crystal; space group; functional; result
sodium calcium zinc germanide (NaCaZn2Ge2); P-3m1, No. 164; DFT-r2SCAN; average volume per atom 20 Å3/atom
MgB2N2; P63/mmc, No. 194; DFT-r2SCAN; heat of formation -0.7 eV per atom